Relaxed structures from a DFT study of a P vacancy near the interface of HfO2 on In-terminated InP(001)

They can include metastable forms and reference structures, such as a clean host or a free molecule. Learned potentials proposed many of the starting structures, and made any amorphous part.

A periodic cell (H2Hf40In48O91P39, charge -2, net moment 1 μB), relaxed in r2SCAN:
220
Lattice="11.8136 0 0 0 11.8136 0 -0.8021 0.7051 27.9106" pbc="T T T"
H 9.431 10.536 0.014
O 1.331 1.634 0.204
In 9.169 5.564 0.162
In 11.714 8.809 0.264
In 5.242 9.359 0.317
In 8.664 0.129 0.689
In 11.537 3.111 0.794
In 2.706 0.17 1.199
P 7.164 4.49 1.421
P 10.016 7.492 1.587
P 3.994 7.566 1.596
P 1.299 4.854 1.705
P 4.312 1.927 1.894
P 6.907 10.505 1.869
P 1.03 10.377 2.025
P 9.984 1.689 2.166
In 5.967 6.39 2.962
In 11.471 6.109 3.223
In 8.123 8.568 3.2
In 8.391 3.265 3.345
In 2.701 3.423 3.289
In 5.57 0.184 3.399
In 2.677 8.918 3.351
In 11.421 0.102 3.546
P 4.329 4.884 4.614
P 9.792 10.301 4.649
P 1.22 1.742 4.718
P 7.031 1.696 4.834
P 9.791 4.868 4.783
P 1.106 7.542 4.793
P 4.215 10.357 4.854
In 11.395 3.235 6.12
In 2.654 0.165 6.196
In 5.54 3.269 6.185
In 2.706 6.114 6.175
In 8.135 6.541 6.174
In 5.905 8.708 6.246
In 11.4 9.064 6.191
In 8.548 11.926 6.178
P 4.084 1.731 7.646
P 10.014 1.652 7.637
P 1.134 4.654 7.606
P 7.027 4.694 7.703
P 4.088 7.59 7.74
P 9.967 7.589 7.695
P 1.101 10.549 7.665
P 7.08 10.503 7.71
In 5.577 12.032 9.049
In 8.519 3.145 9.078
In 2.567 3.183 9.102
In 11.474 6.114 9.106
In 2.565 9.069 9.148
In 5.513 6.082 9.22
In 8.572 9.068 9.206
In 11.469 12.013 9.181
P 4.099 10.585 10.543
P 7.055 1.636 10.578
P 1.128 1.734 10.635
P 10.008 4.608 10.566
P 3.959 4.652 10.693
P 1.087 7.592 10.658
P 7.063 7.564 10.655
P 10.075 10.467 10.729
In 5.498 3.092 11.965
In 5.562 9.108 12.009
In 2.653 12.06 12.011
In -0.291 3.275 12.112
In 8.55 6.035 12.086
In 8.509 11.933 12.06
In 2.476 6.148 12.224
In 11.457 8.93 12.311
P 9.982 1.703 13.431
P 6.966 4.531 13.432
P 4.079 7.729 13.54
P 1.302 10.555 13.518
P 4.131 1.652 13.606
P 7.01 10.505 13.585
P 9.963 7.338 13.738
P 0.918 4.783 13.79
In 2.802 3.445 14.748
In 11.345 11.887 14.695
In 8.288 2.912 14.835
In 5.6 6.148 14.778
In 8.388 8.896 14.99
In 2.953 9.399 15.093
In 5.745 12.12 15.087
O 10.166 10.207 15.174
O 3.978 5.075 15.594
In 11.016 6.004 15.768
O 7.222 1.492 15.934
O 9.483 4.314 15.874
O 7.076 7.179 15.879
O 4.464 10.62 16.045
H 2.119 8.928 16.523
O -0.395 7.943 16.72
O 2.508 3.084 16.808
O -0.189 11.826 16.76
Hf 10.71 9.863 17.046
O 0.968 5.654 17.133
O 8.618 9.043 17.153
Hf 3.146 5.116 17.439
O 5.065 1.158 17.596
O 7.003 3.62 17.691
Hf 8.935 4.083 17.776
O 3.009 7.122 17.843
O 6.823 11.239 17.785
O 9.113 2.04 17.911
O 10.264 5.755 17.896
Hf 7.196 7.399 17.862
O -0.047 2.822 17.953
Hf 4.841 10.863 17.975
Hf 7.109 1.517 18.15
Hf 3.397 2.018 18.24
Hf 0.987 7.555 18.214
O 4.408 3.85 18.344
O 5.472 6.305 18.345
O 5.833 8.804 18.275
O 0.588 9.549 18.34
O 9.755 11.126 18.322
Hf 10.931 1.076 18.385
O 2.932 11.786 18.423
Hf 0.082 4.555 18.794
O 7.852 5.602 18.926
Hf 8.107 10.174 19.033
O 2.056 4.842 19.209
Hf 5.995 4.562 19.442
Hf 4.257 7.661 19.422
O 8.511 7.976 19.394
O 3.984 9.77 19.535
O 9.935 4.155 19.592
O 0.46 11.899 19.616
Hf 1.872 10.434 19.679
O 6.303 2.581 19.837
O -0.206 6.842 19.856
O 2.146 8.178 19.94
O 7.728 12.265 19.896
Hf 9.527 6.324 20.005
O 3.097 2.471 20.155
O 10.399 1.483 20.507
O 4.166 5.625 20.489
O 6.8 9.81 20.626
O 9.496 10.124 20.611
O 5.007 12.097 20.65
O 0.319 4.054 20.777
Hf 2.326 4.291 21.172
O 0.546 9.887 21.331
Hf 10.958 11.463 21.259
Hf 6.767 1.398 21.41
O 4.856 7.999 21.379
Hf 4.976 10.213 21.443
Hf 10.246 3.282 21.463
O 6.504 4.984 21.468
O 2.839 11.079 21.494
O 9.311 5.218 21.718
Hf 1.002 7.782 21.715
Hf 3.39 1.249 21.766
O 8.247 2.732 22.03
Hf 8.206 9.893 22.133
O 1.978 2.662 22.306
Hf 5.022 6.121 22.327
O 1.831 5.968 22.354
O 5.021 2.084 22.523
O 8.204 7.972 22.499
O 6.709 11.399 22.604
O 0.436 12.248 22.615
O 9.677 11.2 22.843
O -0.47 7.71 22.917
O 3.931 4.509 23.036
O 2.302 8.747 22.968
O -0.596 3.357 23.215
Hf 7.875 4.604 23.165
Hf 1.633 10.672 23.27
O 4.629 10.172 23.427
O 2.732 0.736 23.747
O 6.528 6.046 23.837
Hf 0.765 2.052 23.916
O 4.037 6.784 24.109
O 6.584 3.252 24.338
O 9.102 5.94 24.301
O 8.028 9.84 24.272
O -0.053 10.007 24.297
Hf 4.63 2.994 24.421
Hf 2.232 5.657 24.413
Hf 8.046 7.736 24.49
O 8.991 3.437 24.559
Hf 6.239 10.888 24.629
O 10.845 0.89 24.748
O 2.216 3.573 24.673
O 0.187 5.886 24.781
O 5.992 8.447 24.774
Hf 3.742 8.781 24.807
Hf 9.881 10.79 24.823
O 5.208 0.891 24.923
Hf -0.114 8.025 24.901
O 2.461 10.352 25.123
Hf 10.438 4.66 25.196
O 7.969 12.044 25.225
O 1.965 7.592 25.261
O 9.796 8.566 25.364
Hf 7.871 2.141 25.63
Hf 5.504 6.521 25.713
O -0.044 3.206 25.807
Hf 3.392 12.079 25.786
O 1.435 1.208 25.9
O 4.953 4.591 25.909
O 4.83 10.426 26.124
O 3.724 2.373 26.394
O 7.368 6.836 26.359
Hf -0.61 1.19 26.648
O 4.174 7.717 26.621
Hf 1.86 3.259 26.67
O 2.209 5.223 26.667
O 10.664 11.063 26.766
O 9.45 2.064 26.947
O 0.196 8.198 27.028
O 9.85 5.028 27.121
O 6.733 2.195 27.284
In 1.991 7.166 27.518
In 5.145 3.445 27.822
O 3.094 11.645 27.75

A periodic cell (H2Hf40In48O91P39, charge +1), relaxed in HSE06:
220
Lattice="11.8136 0 0 0 11.8136 0 -0.8021 0.7051 27.9106" pbc="T T T"
In 9.174 5.563 0.142
H 9.472 10.467 0.118
O 1.345 1.624 0.223
In 11.701 8.82 0.235
In 5.247 9.365 0.27
In 8.736 0.15 0.619
In 11.553 3.111 0.75
In 2.713 0.171 1.166
P 7.201 4.51 1.493
P 10.039 7.467 1.617
P 4.071 7.567 1.619
P 1.336 4.837 1.678
P 6.927 10.525 1.816
P 4.338 1.915 1.88
P 1.059 10.35 2.002
P 10.024 1.675 2.147
In 5.984 6.366 2.959
In 8.163 8.64 3.064
In 2.741 3.417 3.23
In 11.568 6.108 3.183
In 5.624 0.222 3.339
In 8.406 3.186 3.319
In 2.665 8.873 3.302
In 11.427 11.864 3.466
P 4.362 4.874 4.615
P 9.793 10.26 4.649
P 1.24 1.705 4.656
P 10.022 4.642 4.687
P 4.054 10.531 4.729
P 7.057 1.671 4.837
P 1.14 7.524 4.792
In 2.587 0.24 6.225
In 11.526 3.101 6.15
In 5.544 3.222 6.155
In 2.708 6.073 6.153
In 11.449 9.054 6.161
In 8.581 11.924 6.155
In 8.8 5.842 6.485
In 5.306 9.317 6.505
P 10.047 1.604 7.64
P 4.104 1.725 7.649
P 1.174 4.623 7.611
P 7.019 4.606 7.738
P 10.042 7.602 7.727
P 1.112 10.53 7.662
P 7.126 10.508 7.718
P 4.075 7.542 7.754
In 5.589 0.238 9.092
In 8.57 3.068 9.136
In 2.606 3.173 9.132
In 11.548 6.077 9.159
In 8.551 9.004 9.25
In 2.55 9.064 9.193
In 11.487 11.974 9.208
In 5.583 6.108 9.259
P 4.114 10.571 10.536
P 7.078 1.613 10.6
P 1.147 1.714 10.615
P 10.037 4.585 10.565
P 4.007 4.662 10.664
P 7.089 7.543 10.702
P 1.11 7.579 10.679
P 10.078 10.427 10.708
In 5.522 3.101 11.974
In 5.567 9.108 12.034
In 2.662 12.054 12.016
In -0.254 3.246 12.12
In 8.589 5.994 12.124
In 8.54 11.899 12.079
In 2.516 6.13 12.236
In -0.348 8.919 12.341
P 9.996 1.688 13.416
P 6.983 4.521 13.437
P 4.097 7.718 13.531
P 1.303 10.553 13.502
P 4.147 1.653 13.572
P 7.028 10.493 13.577
P 9.978 7.33 13.747
P 0.952 4.769 13.758
In 2.828 3.439 14.745
In 11.341 11.87 14.7
In 8.311 2.898 14.841
In 5.609 6.137 14.791
In 8.393 8.888 15.006
In 2.969 9.404 15.073
In 5.755 12.121 15.063
O 10.177 10.183 15.16
O 3.978 5.081 15.583
In 10.993 6.015 15.803
O 7.2 1.509 15.909
O 9.471 4.316 15.873
O 7.063 7.181 15.876
O 4.465 10.648 16.002
H 2.142 8.93 16.495
O -0.411 7.944 16.73
O -0.22 11.835 16.749
O 2.507 3.082 16.786
Hf 10.705 9.87 17.05
O 0.939 5.653 17.124
O 8.602 9.052 17.144
Hf 3.105 5.116 17.422
O 5.048 1.162 17.597
O 6.987 3.628 17.703
Hf 8.917 4.089 17.78
O 2.983 7.115 17.849
O 6.8 11.251 17.785
O 9.087 2.049 17.901
O 10.25 5.752 17.9
Hf 7.176 7.42 17.867
Hf 4.823 10.866 17.948
O -0.075 2.827 17.953
Hf 7.082 1.53 18.15
Hf 3.387 2.029 18.24
Hf 0.964 7.557 18.227
O 4.382 3.873 18.339
O 5.802 8.823 18.256
O 0.595 9.553 18.319
O 9.741 11.128 18.314
Hf 10.9 1.087 18.386
O 5.469 6.333 18.384
O 2.925 11.796 18.42
Hf 0.058 4.553 18.797
O 7.841 5.614 18.917
Hf 8.088 10.199 19.037
O 2.03 4.843 19.196
Hf 5.974 4.572 19.441
Hf 4.234 7.679 19.42
O 8.489 7.99 19.391
O 3.972 9.788 19.533
O 9.914 4.166 19.6
O 0.426 11.895 19.609
Hf 1.856 10.452 19.674
O 6.279 2.592 19.842
O -0.228 6.852 19.86
O 2.125 8.195 19.941
O 7.703 12.283 19.889
Hf 9.502 6.333 20.001
O 3.077 2.478 20.156
O 10.387 1.5 20.513
O 4.136 5.617 20.513
O 6.786 9.828 20.637
O 9.473 10.154 20.614
O 4.997 12.118 20.692
O 0.303 4.06 20.779
Hf 2.309 4.303 21.155
O 0.537 9.903 21.343
Hf 10.943 11.479 21.257
Hf 6.752 1.412 21.409
O 4.838 8.005 21.371
Hf 4.959 10.222 21.435
Hf 10.232 3.302 21.469
O 6.487 5.011 21.477
O 2.823 11.101 21.493
O 9.297 5.232 21.723
Hf 0.995 7.805 21.72
Hf 3.381 1.268 21.77
O 8.231 2.757 22.042
Hf 8.197 9.909 22.139
O 1.975 2.689 22.317
Hf 5.008 6.138 22.327
O 1.827 5.984 22.352
O 5.005 2.116 22.539
O 8.197 7.993 22.525
O 6.721 11.422 22.621
O 0.423 12.272 22.615
O -0.454 7.727 22.949
O 9.677 11.197 22.852
O 2.3 8.768 22.971
O 3.924 4.541 23.093
O -0.617 3.397 23.249
Hf 7.856 4.622 23.159
Hf 1.615 10.69 23.261
O 4.634 10.184 23.424
O 2.717 0.754 23.75
Hf 0.756 2.069 23.904
O 6.514 6.068 23.855
O 4.029 6.808 24.124
O 9.082 5.95 24.32
O 8.03 9.857 24.287
O -0.06 10.023 24.317
Hf 4.623 3.012 24.416
O 6.566 3.276 24.358
Hf 2.221 5.679 24.391
Hf 8.044 7.755 24.5
O 8.965 3.448 24.578
Hf 6.241 10.906 24.624
O 2.177 3.6 24.68
O 10.83 0.908 24.754
O 0.183 5.904 24.804
O 5.988 8.471 24.801
Hf 3.735 8.809 24.783
Hf 9.879 10.8 24.823
O 5.197 0.912 24.936
Hf -0.113 8.043 24.913
O 2.458 10.374 25.113
Hf 10.437 4.667 25.161
O 1.958 7.61 25.26
O 7.947 12.057 25.267
O 9.799 8.581 25.402
Hf 7.844 2.163 25.627
Hf 5.493 6.55 25.709
Hf 3.381 12.098 25.768
O 1.425 1.237 25.896
O -0.078 3.227 25.862
O 4.982 4.618 25.987
O 4.821 10.45 26.121
O 3.711 2.397 26.405
O 7.344 6.866 26.396
Hf -0.612 1.204 26.636
O 4.15 7.753 26.637
Hf 1.848 3.286 26.655
O 2.225 5.241 26.687
O 10.667 11.078 26.78
O 9.419 2.032 26.979
O 9.834 5.025 27.139
O 0.237 8.205 27.087
O 6.744 2.243 27.328
In 2.054 7.189 27.473
In 5.136 3.471 27.811
O 3.091 11.635 27.75

A periodic cell (H2Hf40In48O91P39, charge +1), relaxed in HSE06:
220
Lattice="11.8136 0 0 0 11.8136 0 -0.8021 0.7051 27.9106" pbc="T T T"
O 1.371 1.573 0.234
In 9.184 5.637 0.151
In 5.32 9.263 0.243
In 11.693 8.798 0.255
In 11.447 3.01 0.665
In 8.589 11.829 0.718
In 2.749 0.11 1.143
P 7.212 4.426 1.482
P 1.287 4.716 1.616
P 3.97 7.564 1.609
P 10.03 7.48 1.685
P 4.351 1.855 1.898
P 1.064 10.334 2.001
P 6.939 10.278 2.001
P 9.956 1.594 2.127
In 5.371 5.741 2.646
In 2.598 3.258 3.214
In 11.567 6.01 3.152
In 5.638 0.156 3.358
In 8.451 3.162 3.379
In 2.615 8.87 3.371
In 8.385 8.622 3.489
In 11.46 11.891 3.457
P 1.19 1.692 4.715
P 4.183 4.702 4.655
P 9.986 4.694 4.701
P 7.044 1.651 4.84
P 1.077 7.497 4.787
P 9.912 10.361 4.75
P 4.05 10.508 4.753
In 8.483 6.413 5.893
In 2.607 0.242 6.249
In 8.585 0.156 6.206
In 5.598 3.225 6.21
In 11.465 3.172 6.164
In 2.65 6.106 6.173
In 11.477 9.055 6.262
In 5.368 9.287 6.491
P 7.108 4.801 7.53
P 1.16 4.631 7.625
P 4.111 1.742 7.659
P 10.045 1.652 7.663
P 4.073 7.553 7.733
P 9.978 7.566 7.65
P 7.13 10.53 7.734
P 1.141 10.558 7.7
In 8.545 3.223 9.021
In 5.597 0.26 9.105
In 2.609 3.193 9.139
In 11.483 6.101 9.107
In 5.62 6.093 9.175
In 8.588 9 9.213
In 2.57 9.073 9.208
In 11.484 12.005 9.22
P 7.104 1.698 10.534
P 4.128 10.586 10.544
P 1.152 1.735 10.624
P 10.024 4.615 10.558
P 4.032 4.692 10.633
P 1.088 7.582 10.645
P 7.089 7.553 10.66
P 10.077 10.444 10.698
In 5.533 3.124 11.949
In 5.589 9.11 12.015
In 8.537 11.953 12.028
In 2.666 12.068 12.016
In -0.265 3.271 12.11
In 8.578 6.025 12.108
In 2.517 6.149 12.198
In -0.344 8.931 12.321
P 9.996 1.705 13.411
P 6.985 4.54 13.43
P 4.099 7.732 13.51
P 7.048 10.517 13.544
P 1.303 10.565 13.499
P 4.161 1.675 13.555
P 0.962 4.789 13.743
P 9.979 7.344 13.739
In 2.835 3.453 14.732
In 11.339 11.882 14.693
In 8.308 2.914 14.833
In 5.608 6.155 14.776
In 8.398 8.908 14.994
In 5.768 12.129 15.032
In 2.977 9.415 15.058
O 10.182 10.194 15.162
O 3.984 5.093 15.581
In 11.002 6.022 15.79
O 7.201 1.517 15.905
O 9.479 4.323 15.873
O 7.06 7.196 15.871
O 4.479 10.661 15.987
H 2.172 8.936 16.494
O -0.399 7.947 16.727
O -0.215 11.842 16.746
O 2.52 3.085 16.778
Hf 10.715 9.873 17.045
O 0.948 5.655 17.125
O 8.609 9.058 17.14
Hf 3.113 5.116 17.415
O 5.055 1.164 17.608
O 6.997 3.631 17.703
Hf 8.928 4.091 17.779
O 6.809 11.252 17.782
O 9.098 2.05 17.901
O 10.262 5.754 17.903
O 2.993 7.114 17.854
Hf 7.187 7.422 17.86
Hf 4.832 10.869 17.932
O -0.058 2.824 17.957
Hf 7.09 1.532 18.142
Hf 3.393 2.032 18.238
Hf 0.974 7.56 18.224
O 4.391 3.875 18.337
O 5.812 8.824 18.253
O 0.607 9.556 18.319
O 9.754 11.126 18.318
Hf 10.909 1.087 18.384
O 5.482 6.337 18.394
O 2.933 11.797 18.416
Hf 0.069 4.554 18.795
O 7.852 5.615 18.917
Hf 8.098 10.2 19.033
O 2.042 4.833 19.193
Hf 5.985 4.571 19.439
Hf 4.247 7.682 19.418
O 8.503 7.991 19.387
O 3.986 9.792 19.53
O 9.926 4.164 19.601
O 0.436 11.893 19.613
Hf 1.869 10.454 19.672
O 6.29 2.593 19.841
O -0.211 6.853 19.862
O 2.138 8.2 19.942
O 7.713 12.284 19.885
Hf 9.514 6.332 19.996
O 3.091 2.472 20.16
O 10.398 1.499 20.521
O 4.144 5.603 20.523
O 6.796 9.826 20.637
O 9.48 10.157 20.616
O 5.009 12.121 20.704
O 0.315 4.06 20.78
Hf 2.321 4.296 21.15
Hf 10.955 11.476 21.258
Hf 6.769 1.416 21.404
O 4.844 7.998 21.374
O 0.552 9.901 21.351
Hf 4.97 10.222 21.429
Hf 10.249 3.303 21.471
O 6.497 5.009 21.483
O 2.835 11.1 21.496
O 9.309 5.231 21.726
Hf 1.015 7.801 21.716
Hf 3.399 1.267 21.778
O 8.243 2.761 22.041
Hf 8.206 9.909 22.14
O 1.99 2.686 22.324
Hf 5.016 6.129 22.332
O 1.843 5.979 22.354
O 5.025 2.119 22.548
O 8.196 7.993 22.527
O 6.745 11.431 22.614
O 0.434 12.267 22.62
O -0.441 7.727 22.942
O 9.697 11.177 22.86
O 2.322 8.763 22.974
O 3.939 4.533 23.111
Hf 7.868 4.611 23.161
O -0.595 3.389 23.252
Hf 1.628 10.687 23.264
O 4.66 10.189 23.423
O 2.725 0.741 23.756
Hf 0.774 2.064 23.907
O 6.518 6.041 23.869
O 4.03 6.789 24.144
O 9.087 5.949 24.323
O 8.024 9.859 24.299
O -0.042 10.023 24.338
Hf 4.652 3.005 24.428
O 6.596 3.254 24.404
Hf 2.228 5.66 24.391
Hf 8.036 7.75 24.496
O 8.991 3.442 24.568
Hf 6.259 10.942 24.612
O 2.19 3.583 24.695
O 10.851 0.896 24.768
O 0.191 5.898 24.807
O 5.98 8.43 24.778
Hf 3.762 8.8 24.767
Hf 9.882 10.795 24.829
O 5.192 0.91 24.935
Hf -0.114 8.039 24.902
O 2.488 10.362 25.117
Hf 10.44 4.67 25.168
O 7.982 12.097 25.223
O 1.964 7.607 25.266
O 9.799 8.578 25.388
Hf 7.906 2.173 25.681
Hf 5.495 6.535 25.719
Hf 3.398 12.08 25.78
O 1.443 1.218 25.913
O -0.061 3.236 25.886
O 5.003 4.598 26.014
O 4.874 10.444 26.117
O 3.716 2.377 26.425
O 7.338 6.884 26.409
Hf -0.583 1.177 26.648
Hf 1.85 3.279 26.674
O 2.254 5.235 26.68
O 4.172 7.776 26.661
O 10.635 11.069 26.811
O 9.504 2.115 27.001
O 9.781 5.05 27.126
O 0.202 8.182 27.085
O 6.747 2.167 27.366
In 2.018 7.176 27.443
In 5.135 3.402 27.808
H 8.47 11.203 27.771
O 3.162 11.562 27.765

A periodic cell (H2Hf40In48O91P39, net moment 1 μB), relaxed in HSE06:
220
Lattice="11.8136 0 0 0 11.8136 0 -0.8021 0.7051 27.9106" pbc="T T T"
H 9.436 10.5 0.065
O 1.343 1.626 0.22
In 9.174 5.57 0.155
In 11.711 8.82 0.261
In 5.249 9.372 0.288
In 8.703 0.144 0.66
In 11.547 3.109 0.771
In 2.713 0.171 1.179
P 7.21 4.482 1.48
P 10.033 7.471 1.63
P 4.04 7.58 1.611
P 1.324 4.835 1.697
P 4.336 1.908 1.897
P 6.915 10.511 1.854
P 1.063 10.355 2.021
P 10.016 1.674 2.16
In 5.947 6.33 2.912
In 8.137 8.613 3.111
In 11.542 6.094 3.215
In 2.725 3.403 3.251
In 2.684 8.901 3.343
In 5.598 0.201 3.384
In 8.424 3.208 3.354
In 11.43 11.874 3.49
P 4.357 4.868 4.61
P 1.239 1.704 4.689
P 9.94 4.735 4.742
P 9.796 10.265 4.654
P 7.059 1.671 4.842
P 1.141 7.526 4.795
P 4.147 10.444 4.801
In 11.486 3.156 6.144
In 2.638 0.193 6.216
In 5.558 3.236 6.169
In 2.729 6.096 6.169
In 11.441 9.049 6.178
In 8.576 11.917 6.178
In 8.496 6.177 6.299
In 5.688 8.98 6.285
P 10.051 1.619 7.633
P 4.105 1.726 7.641
P 1.177 4.633 7.603
P 7.03 4.643 7.716
P 4.118 7.569 7.724
P 10.028 7.598 7.72
P 1.118 10.534 7.657
P 7.124 10.505 7.722
In 8.566 3.105 9.097
In 2.604 3.175 9.118
In 11.53 6.083 9.129
In 2.587 9.063 9.149
In 5.589 12.034 9.062
In 5.561 6.098 9.229
In 8.575 9.034 9.228
In 11.493 11.985 9.194
P 4.118 10.574 10.532
P 7.08 1.624 10.57
P 1.149 1.72 10.616
P 10.037 4.592 10.56
P 1.12 7.584 10.649
P 4.001 4.659 10.666
P 7.092 7.547 10.668
P 10.092 10.442 10.713
In 5.528 3.098 11.954
In 5.578 9.1 12.008
In 2.666 12.054 12.005
In -0.259 3.252 12.113
In 8.582 6.009 12.1
In 8.537 11.917 12.054
In 2.508 6.136 12.216
In -0.334 8.917 12.313
P 9.996 1.69 13.417
P 6.984 4.524 13.425
P 4.098 7.721 13.52
P 1.307 10.554 13.5
P 4.152 1.656 13.566
P 7.037 10.491 13.561
P 9.983 7.331 13.735
P 0.953 4.772 13.759
In 2.833 3.441 14.737
In 11.342 11.866 14.693
In 8.304 2.899 14.83
In 5.609 6.14 14.773
In 8.398 8.887 14.993
In 5.763 12.115 15.04
In 2.975 9.405 15.064
O 10.177 10.184 15.164
O 3.985 5.081 15.586
In 11.003 6.01 15.784
O 7.195 1.508 15.909
O 9.472 4.311 15.869
O 7.061 7.179 15.873
O 4.471 10.651 16
H 2.158 8.933 16.496
O -0.405 7.939 16.727
O -0.221 11.831 16.748
O 2.514 3.08 16.784
Hf 10.706 9.864 17.047
O 0.946 5.649 17.125
O 8.604 9.048 17.141
Hf 3.11 5.112 17.419
O 5.05 1.16 17.615
O 6.99 3.624 17.705
Hf 8.921 4.085 17.774
O 6.804 11.247 17.787
O 9.092 2.044 17.901
O 10.257 5.745 17.893
O 2.988 7.111 17.851
Hf 7.18 7.417 17.86
Hf 4.826 10.866 17.944
O -0.063 2.817 17.957
Hf 7.084 1.526 18.149
Hf 3.386 2.027 18.243
Hf 0.969 7.554 18.224
O 4.386 3.87 18.342
O 5.807 8.82 18.256
O 0.598 9.549 18.32
O 9.744 11.12 18.318
Hf 10.903 1.079 18.384
O 5.474 6.331 18.389
O 2.925 11.793 18.419
Hf 0.064 4.548 18.793
O 7.846 5.611 18.91
Hf 8.09 10.193 19.038
O 2.036 4.834 19.196
Hf 5.98 4.568 19.44
Hf 4.239 7.676 19.421
O 8.495 7.986 19.388
O 3.976 9.786 19.533
O 9.919 4.16 19.594
O 0.429 11.889 19.612
Hf 1.859 10.447 19.675
O 6.284 2.589 19.845
O -0.223 6.846 19.855
O 2.129 8.192 19.942
O 7.704 12.279 19.891
Hf 9.508 6.326 19.993
O 3.08 2.473 20.16
O 10.389 1.493 20.514
O 4.137 5.614 20.514
O 6.788 9.823 20.639
O 9.472 10.151 20.617
O 4.998 12.115 20.698
O 0.305 4.059 20.777
Hf 2.311 4.299 21.158
O 0.539 9.898 21.344
Hf 10.945 11.473 21.26
Hf 6.753 1.41 21.411
O 4.839 8.001 21.372
Hf 4.961 10.218 21.439
Hf 10.235 3.297 21.466
O 6.49 5.007 21.475
O 2.826 11.095 21.496
O 9.299 5.228 21.717
Hf 1.002 7.8 21.724
Hf 3.383 1.264 21.776
O 8.235 2.753 22.042
Hf 8.197 9.906 22.144
O 1.975 2.684 22.319
Hf 5.009 6.131 22.33
O 1.829 5.978 22.356
O 5.008 2.111 22.542
O 8.193 7.991 22.528
O 6.722 11.418 22.622
O 0.424 12.265 22.618
O -0.449 7.725 22.949
O 9.681 11.187 22.857
O 2.303 8.763 22.974
O 3.929 4.534 23.091
O -0.615 3.383 23.238
Hf 7.862 4.617 23.162
Hf 1.618 10.685 23.266
O 4.639 10.177 23.429
O 2.716 0.746 23.752
Hf 0.756 2.066 23.909
O 6.516 6.057 23.854
O 4.029 6.8 24.126
O 9.085 5.947 24.318
O 8.025 9.854 24.292
O -0.056 10.02 24.324
Hf 4.629 3.01 24.425
O 6.574 3.268 24.364
Hf 2.221 5.673 24.401
Hf 8.042 7.75 24.503
O 8.972 3.448 24.579
Hf 6.239 10.908 24.629
O 2.185 3.593 24.682
O 10.833 0.898 24.76
O 0.181 5.9 24.806
O 5.987 8.457 24.801
Hf 3.74 8.799 24.795
Hf 9.878 10.796 24.831
O 5.194 0.907 24.936
Hf -0.113 8.04 24.918
O 2.463 10.368 25.116
Hf 10.434 4.667 25.18
O 1.958 7.606 25.267
O 7.953 12.06 25.256
O 9.796 8.577 25.393
Hf 7.858 2.159 25.641
Hf 5.496 6.539 25.714
O -0.069 3.219 25.846
Hf 3.38 12.093 25.776
O 1.427 1.23 25.9
O 4.978 4.605 25.982
O 4.826 10.444 26.128
O 3.712 2.391 26.408
O 7.35 6.856 26.394
Hf -0.612 1.201 26.645
O 4.155 7.737 26.635
Hf 1.849 3.279 26.66
O 2.219 5.237 26.684
O 10.662 11.073 26.79
O 9.433 2.051 26.977
O 9.837 5.029 27.144
O 0.223 8.204 27.084
O 6.74 2.223 27.328
In 2.037 7.182 27.488
In 5.137 3.457 27.824
O 3.092 11.638 27.754
